OH-terminated α-cristobalite SiO$_{2}$(101) with 4.9 OH nm⁻² as single silanols, reaction Al-O-H* + SiCl4 → Al-O-SiCl3* + HCl (next cycle's ligand exchange; following O-H* + AlMe3 → O-AlMe2* + CH4 and then O-AlMe2* + H2O → O-AlMe(OH)* + CH4 and then O-AlMe(OH)* + H2O → O-Al(OH)2* + CH4; the grafted Al is bonded to one O and one OH of the surface), cell area 1.63 nm² by transition-state theory on r²SCAN+rVV10 (remark: this method missed its lab check on barriers; a barrierless path may exist; the starting surface has a lower form) → log10 of the rate constant of crossing the barrier in s⁻¹ (from the adsorbed state, 300 °C) 8.8, log10 of the rate constant of crossing the barrier in s⁻¹ (from the adsorbed state, 400 °C) 9.2